Computed values

[r²SCAN+rVV10] ZrS2 monolayer on a polar CuInP2Se6 monolayer, √3×√3 on 1×1 cells, rotated by 30°, the polar layer strained to fit (remark: not checked against measurements): biaxial strain in the CuInP2Se6 layer = -0.74 %, absolute value of the vacuum potential step across an isolated CuInP2Se6 layer held at this lattice = 0.375 V, biaxial strain in the ZrS2 layer = 0.00 %